Simulation summary

gallium zinc oxide (amorphous, 2 Ga per 1 Zn), Ga atom (bonded to 5 O at 1.83 to 2.13 Å), quenched structure 6, no defects by r²SCAN with semicore states (remark: such values missed their lab check; a learned potential made the glass) → quadrupole interaction constant C_Q of the ⁷¹Ga nucleus -13.0 MHz
reactant complex of the gas-phase oxidative addition Rh(C2H4)(acac) + PH3 → RhH(C2H4)(acac)(PH2), singlet; acac: acetylacetonate by r²SCAN-D4//ωB97X-D3(BJ) (remark: not checked against measurements) → enthalpy minus the summed enthalpies of the isolated reactants, all at 298 K -192.9 kJ mol⁻¹
ZrN (Fm$\bar{3}$m, cubic), additional atom of silicon, in a N site, the original N pushed off it by DFT (r2SCAN) → Si Bader charge -0.62 e, Si site moment, m(Si) 0 μB, relaxation volume 22.5 Å3, d$_{min}$(Si-N) 1.72 angstrom
wurtzite ZnO with Cd on 8.33% of the cation sites, (0001) film at -1% biaxial strain, one quasi-random Zn44Cd4O48 cell, single domain by r²SCAN+rVV10 (remark: this method missed its lab check) → piezoelectric modulus d$_{33}$,f of a laterally clamped film along the surface normal 5.39 pm/V
ordered Mg$_{0.5}$Zn$_{0.5}$Se (P$\bar{4}$m2, tetragonal), substitutional Cr on the Mg site, ordered alloy, elemental reference states for all atomic chemical potentials by r²SCAN+rVV10 with HSE06 band edges (remark: not checked against measurements) → energy of defect formation with the Fermi level at the gap centre 2.32 eV, equilibrium charge state for a mid-gap Fermi level 0.00 e
(0001) LaF$_3$, ligand transfer F* + HBr → Br* + HF, which hands Br to a top La atom (originally bonded to 9 F), 1.33 nm² slab cell by HSE06-D3(BJ)//r²SCAN+rVV10 (remark: r2SCAN+rVV10 missed its lab check on barriers; a lower path may exist; a more strongly bound state lies off this path) → overall energy barrier, desorption included (largest energy rise from any state to any later state) 0.47 eV
MgZnO2 (Pmc21) with Al on 12.5% of the Mg sites (2.6×10²¹ cm⁻³), ordered alloy, periodic array of neutral dopants, at the undoped r2SCAN lattice, no spin-orbit coupling by LAK on r²SCAN geometries (remark: not checked against measurements) → free-electron density normalized to the dopant density (n/N$_{dop}$) 1
4H-SiC, defect pair of the C self-interstitial and substitutional vanadium on the Si site, 4H polytype, quasi-cubic silicon site, 0 charge state, spin-1/2, approximately Cs symmetry by r²SCAN on HSE06 geometries → total spin population on the C atoms 0.25 electrons, total spin population on the Si atoms 0.14 electrons, total spin population on the V atoms 0.61 electrons
the reaction RuCl2(CO)3* + H* → RuCl(CO)3* + HCl* on Al-terminated RuAl(100) precovered with 13.0 H per nm², 1.07 nm² cell by RPBE//rev-vdW-DF2 (remark: only an estimate, as no saddle converged; the clean surface's value is doubtful) → transition-state energy relative to that on the clean surface, both referenced to the gas phase 0.50 eV
a-InGaZnO (In:Ga:Zn = 3:2:1), O atom (bonded to 2 In and 2 Ga; to 1 In and 2 Ga without the defect; 2.62 Å from the defect) at an O vacancy holding two H (charge 0; as two H on metals; the missing O was bonded to 2 In and 2 Ga; nearest metals Ga at 1.6 Å, Ga at 1.9 Å, In at 2.9 Å, In at 3.4 Å and In at 3.5 Å) by DFT (r2SCAN) (remark: such values missed their lab check; a learned potential made the glass; includes a lasting rearrangement of the glass) → ¹⁷O QCC (C_Q) -3.37 MHz, asymmetry η$_Q$ of the quadrupole coupling tensor 0.55
Se at the coincidence interface of Cu(111) with Ru(0001), one solute atom per 0.72 nm², matched at 13:12 surface cells, rotated by 16.1°, Ru strained by -2.7% and -2.7% by DFT (r2SCAN) (remark: this method missed its lab check; an idealized interface, with no sites tried inside the Ru; the conductor would break within itself first) → Δ(2γ_int) per solute atom in the Rice-Wang model, solute on the Ru fracture surface (negative = embrittling) -2.88 eV, change in the Griffith work of interfacial separation due to the solute (solute on the Ru fracture surface) -0.64 J m⁻²
oxidation by aqueous H$_2$O$_2$ of the Si–Si bond in silicon modeled as a SiH$_2$(SiH$_3$)–SiH$_3$ cluster, microsolvated with 1 extra H2O, 1 mol·L⁻¹ etchant, oxidation in several steps by ωB97M-V/C-PCM//B3LYP-D4 (remark: this method missed its lab check; the change with temperature is unreliable) → lg(k/s⁻¹) per bond from Eyring theory at 80 °C and c(etchant) = 1 mol/L -10.6
Co (Fm$\bar{3}$m, cubic), densely packed step exposing a triangular microfacet (step B) on the (111) facet, no reconstruction, monolayer-high, from the (553) vicinal surface with 9.2 Å wide terraces by LDA on rescaled PBEsol geometries (remark: the same calculation in r2SCAN+rVV10 missed its lab check) → step energy per repeat unit along the edge 498 meV, E$_{step}$ per unit length 205.4 meV/Å
amorphous Ga$_2$O$_3$, quenched structure 7, no defects by LAK ΔSCF on r²SCAN geometries (remark: such values missed their lab check; a learned potential made the glass) → average O 1s − Ga 2p core-level binding energy difference minus that of crystalline β-Ga$_2$O$_3$ -0.07 eV
clean Pt(111), ordered monolayer of the phosphonic acid C12H27O3P (R-PO(OH)2 → RPO3H* + ½ H2, R = dodecyl), coverage 3.75 molecules nm⁻², 1 per surface cell by BEEF-vdW on rev-vdW-DF2 geometries (remark: not checked against measurements) → per-molecule reaction energy ΔE$_r$ (from the uncoated surface and gaseous reactant, ΔE$_r$ < 0 favorable) -1.06 eV, bare-surface work function Φ$_0$ 5.92 eV
GaN, defect pair of substitutional Ca on the Ga site and substitutional B on the Ga site, total spin moment of 2 μB in the +1 charge state and 1 μB in the 0 charge state by hybrid DFT (HSE06) (remark: the same atoms are lower as another defect; from an extrapolated curve; such barriers missed their lab check, and real ones can be far lower) → classical electron trapping barrier from configuration-coordinate potential energy curves, defect charge +1 before capture 2.22 eV, classical h⁺ capture barrier (CCD curve crossing, q$_{initial}$ = 0) 0.11 eV, hole capture barrier from Marcus theory (initial charge state 0) 0.12 eV